CaAu2Al [Pnma] / r2SCAN / volume 20.4 Å³ per atom
Rb3NiH5 [P4/mbm] / r2SCAN / volume 19.0 Å³ per atom